HSE06 predicts that the point defect H_{i} in gallium nitride (N↑ − N↓ equivalent to 1 μB at q = 0 and 0 μB at q = -1) (remark: one charge is never the lowest (negative U); such energies were too low in their lab check) has a vertical emission energy for radiative electron capture at charge state 0 of 0.14 eV, a vertical electron photoionization energy of the defect in charge state -1 of 2.08 eV, a vertical emission energy for radiative hole capture at charge state -1 of 1.13 eV and a vertical hole photoionization energy of the defect in charge state 0 of 3.07 eV.
HSE06 predicts that the point defect O_{i} in beta-silicon nitride in #176 (total magnetization (μB): 1 for q = +1, 0 for q = 0, metastable minimum for q = 0) (remark: such energies were too low in their lab check) has a vertical emission energy for radiative electron capture at charge state +1 of 3.88 eV and a vertical hole photoionization energy of the defect in charge state +1 of 1.89 eV.